MS-PBEl predicts that Heusler Co2FeGe (Fm-3m) (+1.2% uniaxial strain along [110]) has an average DOS within approximately ±0.2 eV of the Fermi level of 0.275 states/eV per atom, an average Fermi velocity of 5.871 10⁵ m/s, a spin polarisation of the electronic states near the Fermi level of 16.30 %, a maximum atom-resolved spin moment of 3.050 Bohr magnetons, an elastic strain energy of 1.234 meV atom⁻¹ and a σ_uniaxial (tensile > 0) of 3.070 GPa.
hybrid DFT (HSE06) gives tetragonal Ti2Ba3S7 (I4/mmm) a calculated minimum direct energy gap of 0.808 eV.
SevenNet-l3i5 (machine-learned potential) predicts that SnGeP2 (I-42d) (remark: doubtful: it relaxed to a cell whose proportions differ from the given one's by over 8%) has a ΔHf of 0.11 eV atom⁻¹.
DFT (r2SCAN) gives TiCo2Al2 (I4/mmm) (at 2 GPa) (remark: doubtful) a lowest optical phonon frequency at Γ (imaginary shown as negative) of -181.7 cm⁻¹.
B1WC predicts that tetragonal ordered Li2S0.5Se0.5 (P4/mmm) has a calculated minimum direct energy gap of 3.971 eV.
PET-MAD-S 1.6+D3(BJ) (machine-learned potential) gives orthorhombic ordered Mg0.75Cd0.25O (Imm2) a B0 of 134 GPa.
hybrid DFT (HSE06) gives MgCN2 (R-3m) (+0.75% biaxial strain in the (0001) plane) a calculated electronic band gap of 5.18 eV.
r2SCAN+D3(BJ)-ATM predicts that rhombohedral RbClF6 (R-3m) (on the lattice of RbBrF6) has a calculated minimum direct energy gap of 3.672 eV.